First-principles data

SnSi3C4 in P-43m, -0.8% uniaxial strain along [111]
functional: GFN1-xTB (tight binding)
calculated electronic band gap: 2.06 eV